Simulation summary

a mean-field microkinetic model on r2SCAN+rVV10//rev-vdW-DF2 (worse than guessing on published processes) predicts that thermal ALD of PtSi on Si-terminated PtSi(011) (axes b < a < c) from Pt(CH3)2(cod), then Si2Cl6, then H2 (doses: 10 Pa for 2 s then 100 Pa for 10 s then 100 Pa for 10 s, with 5 s purges, cod: 1,5-cyclooctadiene) (remark: this model missed its lab check; growth from the precursor alone may be false; the model has no sink for the precursor's carbon, so any that stays limits growth; some by-products' volatility is assumed; no growth of PtSi, with solid SiC favoured; that may be false, as this functional puts deposition too far uphill; not yet steady) has a net per-cycle Pt growth at 100 °C of 0.0050 atoms/nm² and a net per-cycle Si growth at 100 °C of 0.0050 atoms/nm².